First-principles data

1. CoRhSi4 in I41/amd: r2SCAN net spin moment 0.0 Bohr magnetons per atom
2. TcRuSi in I4mm: PBEsol net spin moment 0.0 Bohr magnetons per atom
3. VFe₃ in Fm3̄m: revTPSS net spin moment 1.2 Bohr magnetons per atom
4. Fe7Ge3S13 in Cc: r2SCAN net spin moment 0.2 Bohr magnetons per atom
5. TeS2 in P-3m1: vdW-DF-cx net spin moment 0.0 Bohr magnetons per atom
6. PbTi₂SnW₂O₁₂ in Pc: r2SCAN net spin moment 0.0 Bohr magnetons per atom
7. Sb₄O₄BrF₃ in Pc: r2SCAN+rVV10 net spin moment 0.0 Bohr magnetons per atom
8. Fe3Co9Si4 in Pm-3m: r2SCAN net spin moment 1.3 Bohr magnetons per atom
9. AgCuF5 in P-1: r2SCAN net spin moment 0.0 Bohr magnetons per atom
10. CuAu-ordered GaAlAs₂: r2SCAN+rVV10 net spin moment 0.0 Bohr magnetons per atom
11. Cu2Ta4O11 in P21: r2SCAN+U net spin moment 0.0 Bohr magnetons per atom
12. Ra₂ZrO₄ in I4/mmm: HSE06 net spin moment 0.0 Bohr magnetons per atom